DFT (r2SCAN) predicts that an In atom (bonded to 6 O; 3.67 Å from the defect) (the lower in coupling of 2 such) at an O vacancy (charge 0; the missing O was bonded to 2 In and 1 Ga; nearest metals In at 1.6 Å, Ga at 1.7 Å, In at 2.6 Å, In at 3.3 Å and In at 3.6 Å) in amorphous In-Ga-O with In:Ga = 2:1 (remark: such values missed their lab check, which had only other elements; a learned potential made the glass; the sign means little, as η is near 1) has a ¹¹⁵In quadrupolar coupling constant C_Q of 213 MHz and an electric field gradient asymmetry parameter of 0.95.